crystal	space group	system	functional	remark	result
a-SiO2 (4.1 OH/nm²)	-	reaction O-[C4H12NSi]* + CoCp2 → O-Co(C5H5)* + [C4H12NSi]C5H5 (CoCp2 = bis(cyclopentadienyl)cobalt) at a full inhibitor layer of bis(dimethylamino)dimethylsilane (bound by SiMe2(NMe2)2 + H* → SiC4H12N* + C2H7N; 2.1 per nm²), less one molecule per cell,, 1.45 nm² slab cell, gas phase at 10 Pa	transition-state theory on optB88-vdW//r2SCAN+rVV10	not checked against measurements; from a constrained structure, not a true saddle; one patch of a glass that a learned potential made; the reference layer relaxed to a lower form; the slab has a lower form; with estimated vibrations	log10[k(250 °C)/s⁻¹] for the adsorbed precursor state reacting -20.2
the gas-phase dissociative electron attachment e⁻ + Me2C=CH2 → CH3C(CH)CH3 + H⁻	-	parent molecule: isobutene	B2GP-PLYP-D3(BJ)//ωB97X-D3(BJ)	not checked against measurements	thermochemical threshold E_th(0 K) 4.21 eV
Co	P63/mmc	densely packed steps that alternate between A and B on the (0001) facet, non-reconstructed (01-14) vicinal with single-height steps separating terraces of width 4.2 Å, per-step average over the alternating pair	GGA-PBEsol	such dipoles came out smaller than the few measured ones	step-edge dipole p_step per unit cell along the step (positive if the work function drops) 0.162 D
monoclinic ZrO2, space group P21/c, doped with calcium (6.25% of cation sites) and containing 3.12% compensating oxygen vacancies	-	epitaxially strained to the (001) plane of the polar phase at -2% biaxial strain, in its own lowest-energy orientation, single Zr30Ca2O62 SQS	GGA-PBEsol	not checked against measurements	mean static dielectric constant at fixed strain 19.2; static κ normal to the film at fixed strain, long axis out-of-plane, 2-fold axis in-plane 16.9; average high-frequency dielectric constant ε_∞ 5.16; smallest principal component of the clamped static dielectric tensor 16.8; intermediate principal static κ at fixed strain 19.8; ε_max^S (static, largest principal value) 21.0
amorphous InGaZnO4 of low density (4.75 g/cm³)	-	O atom (bonded to 2 In and 2 Zn; 2.77 Å from the defect) at an O vacancy holding one H (charge -1; as H on metal; the missing O was bonded to 2 In, 1 Ga and 1 Zn; nearest metals Zn at 2.1 Å, Ga at 2.2 Å, In at 2.6 Å, Ga at 3.2 Å and In at 3.2 Å)	r²SCAN	not checked against measurements; a learned potential made the glass; it may ionize in a larger cell; metals trap two of the electrons, and in HSE06 such forms are almost never as stable as charge +1; includes a lasting rearrangement of the glass; without the cell's charged background, about 0.2 eV higher per unit of positive charge; with the core hole its sign may differ	initial-state ΔBE(O 1s) vs. the O mean in the defect-free film -0.33 eV; O 1s binding energy shift in the initial-state approximation, relative to the same atom without the defect 0.18 eV
cleavage of the Ge–Si bond by NH3 in water for the Ge(SiH3)(OH)2-SiH3 cluster model of SiGe	-	adduct-free direct pathway, 1 M etchant, 3 added explicit waters	ωB97M-V/SMD//B3LYP-D4	this method missed its lab check	G(reactant complex) − G(separated reactants) at 25 °C 20.4 kJ/mol; G_rel of the intermediate after bond scission and attachment of a new group to the center (25 °C, reference: separated reactants) 137.8 kJ/mol; ΔG(separated reactants → TS2) at 25 °C (H transfer) 141.0 kJ/mol; ΔG of the product complex vs. separated reactants (25 °C) 18.5 kJ/mol
theta-Al2O3	-	Mg_Al-H_i associate, lowest-energy configuration for each charge state	HSEsol	the pair may not be bound; not checked against measurements	(0/2−) level relative to the valence band maximum 5.04 eV; pressure derivative of the (0/-2) level position above the valence-band maximum 15 meV/GPa; d[E_C − ε(0/-2)]/dP 30 meV/GPa
gaseous Ga(C5Me5)Me⁺	-	cation of: methyl(pentamethylcyclopentadienyl)gallium	ωB97M-V//ωB97X-D3(BJ)	-	multiplicity of the most stable spin state 1